Computed values

Task: estimate the r²SCAN+D3(BJ)-ATM result for the (101) facet of anatase titanium dioxide in I4_1/amd (7.0 Å thick layer).
Answer: E_vac − E_CBM 4.73 eV
As measured, TiO2 (anatase, I41/amd) has an electron affinity of 3.9 eV.

Q: What does PBEsol give for a neutral Pd(In) center in Mg3Rh2PdIn3 intermetallic in P-62m (periodic cell with 27 atoms)?
A: The mean density of states in a window of roughly ±0.4 eV centred on EF is 0.467 states/eV per atom.